First-principles data

compound & case & functional & remark & result \\
\hline
hydrogen-passivated silicon (111) surface & neutral Sb atom on Si's site, 1.15 nm² supercell & r2SCAN+rVV10 & this method missed its lab check & segregation energy from the eighth atomic layer to the top atomic layer (negative if favourable) 0.47 eV; segregation energy from the eighth atomic layer to the second atomic layer (negative if favourable) 0.12 eV; segregation energy from the eighth atomic layer to the third atomic layer (negative if favourable) 0.03 eV; segregation energy from the eighth atomic layer to the fourth atomic layer (negative if favourable) 0.02 eV; segregation energy from the eighth atomic layer to the top atomic layer, with that site's H gone to the gas as ½ H2 (negative if favourable) -0.94 eV \\
hydrogen-passivated silicon (111) surface & neutral Ge atom on Si's site, 1.15 nm² supercell & r2SCAN+rVV10 & this method missed its lab check & segregation energy from the eighth atomic layer to the top atomic layer (negative if favourable) 0.12 eV; segregation energy from the eighth atomic layer to the second atomic layer (negative if favourable) 0.00 eV; segregation energy from the eighth atomic layer to the third atomic layer (negative if favourable) 0.00 eV; segregation energy from the eighth atomic layer to the fourth atomic layer (negative if favourable) 0.00 eV \\
hydrogen-passivated germanium (111) surface & neutral C atom on Ge's site, 1.25 nm² supercell & rev-vdW-DF2//r2SCAN+rVV10 & r2SCAN+rVV10 missed its lab check & segregation energy from the eighth atomic layer to the top atomic layer (negative if favourable) -1.2 eV; segregation energy from the eighth atomic layer to the second atomic layer (negative if favourable) -0.51 eV; segregation energy from the eighth atomic layer to the third atomic layer (negative if favourable) -0.26 eV; segregation energy from the eighth atomic layer to the fourth atomic layer (negative if favourable) -0.05 eV \\
clean GaAs(001)-c(4×4)β & neutral Sb atom on As's site, 1.28 nm² cell & ωB97M-V//r2SCAN+rVV10 & r2SCAN+rVV10 missed its lab check & segregation energy from the eighth atomic layer to the top atomic layer (negative if favourable) -0.81 eV; segregation energy from the eighth atomic layer to the second atomic layer (a fourfold site next to two anions) (negative if favourable) -0.36 eV; segregation energy from the eighth atomic layer to the second atomic layer (a threefold site next to one anion) (negative if favourable) -0.48 eV; segregation energy from the eighth atomic layer to the fourth atomic layer (negative if favourable) -0.20 eV; segregation energy from the eighth atomic layer to the sixth atomic layer (negative if favourable) 0.04 eV \\
clean GaAs(001) with the c(4×4)β reconstruction & neutral P atom on As's site, 1.28 nm² supercell & r2SCAN+rVV10 & this method missed its lab check & segregation energy from the eighth atomic layer to the top atomic layer (negative if favourable) 0.39 eV; segregation energy from the eighth atomic layer to the second atomic layer (a fourfold site next to two anions) (negative if favourable) 0.10 eV; segregation energy from the eighth atomic layer to the second atomic layer (a threefold site next to one anion) (negative if favourable) 0.24 eV; segregation energy from the eighth atomic layer to the fourth atomic layer (negative if favourable) -0.09 eV; segregation energy from the eighth atomic layer to the sixth atomic layer (negative if favourable) 0.01 eV \\
hydrogen-passivated silicon (111) surface & neutral Al atom on Si's site, 1.15 nm² supercell & rev-vdW-DF2//r2SCAN+rVV10 & r2SCAN+rVV10 missed its lab check & segregation energy from the eighth atomic layer to the top atomic layer (negative if favourable) 0.09 eV; segregation energy from the eighth atomic layer to the second atomic layer (negative if favourable) 0.09 eV; segregation energy from the eighth atomic layer to the third atomic layer (negative if favourable) -0.04 eV; segregation energy from the eighth atomic layer to the fourth atomic layer (negative if favourable) 0.00 eV; segregation energy from the eighth atomic layer to the top atomic layer, with that site's H gone to the gas as ½ H2 (negative if favourable) 0.17 eV \\
hydrogen-passivated germanium (111) surface & neutral Sb atom on Ge's site, 1.25 nm² supercell & r2SCAN+rVV10 & this method missed its lab check & segregation energy from the eighth atomic layer to the top atomic layer (negative if favourable) 0.33 eV; segregation energy from the eighth atomic layer to the second atomic layer (negative if favourable) 0.12 eV; segregation energy from the eighth atomic layer to the third atomic layer (negative if favourable) 0.05 eV; segregation energy from the eighth atomic layer to the fourth atomic layer (negative if favourable) 0.04 eV; segregation energy from the eighth atomic layer to the top atomic layer, with that site's H gone to the gas as ½ H2 (negative if favourable) -1.28 eV \\
hydrogen-passivated silicon (111) surface & neutral Sn atom on Si's site, 1.15 nm² supercell & HSE06-D3(BJ)//r2SCAN+rVV10 & r2SCAN+rVV10 missed its lab check & segregation energy from the eighth atomic layer to the top atomic layer (negative if favourable) 0.13 eV; segregation energy from the eighth atomic layer to the second atomic layer (negative if favourable) 0.00 eV; segregation energy from the eighth atomic layer to the third atomic layer (negative if favourable) -0.08 eV; segregation energy from the eighth atomic layer to the fourth atomic layer (negative if favourable) -0.01 eV \\
hydrogen-passivated silicon (111) surface & neutral C atom on Si's site, 1.15 nm² supercell & rev-vdW-DF2//r2SCAN+rVV10 & r2SCAN+rVV10 missed its lab check & segregation energy from the eighth atomic layer to the top atomic layer (negative if favourable) -0.83 eV; segregation energy from the eighth atomic layer to the second atomic layer (negative if favourable) -0.60 eV; segregation energy from the eighth atomic layer to the third atomic layer (negative if favourable) -0.26 eV; segregation energy from the eighth atomic layer to the fourth atomic layer (negative if favourable) -0.07 eV \\